wurtzite GaN [P63mc], Fe on Ga's site next to a vacancy of N, charge +1, spin 5/2, about Cs symmetry, nucleus: Ga with 3 N at 1.92 Å, 3.23 Å from the atom with the most spin; HSE06; ⁶⁹Ga quadrupole coupling constant 58.4 MHz; quadrupole asymmetry parameter 0.02; integrated spin magnetization in the atom's Voronoi volume 0.032 electrons; N_s↑ − N_s↓ in the atom's PAW sphere 0.003 electrons; spin-up minus spin-down p occupation in the atom's PAW sphere 0.011 electrons; integrated d spin density inside the atomic PAW sphere 0.001 electrons
β-gallium(III) oxide [C2/m], interstitial N atom, charge +2, spin 1/2, about C1 symmetry, nucleus: Ga with 4 O at 1.83 to 1.89 Å, 2.86 Å from the atom with the most spin; r2SCAN on HSE06 geometries; ⁶⁹Ga quadrupole coupling constant 14.2 MHz; integrated spin magnetization in the atom's Voronoi volume 0.002 electrons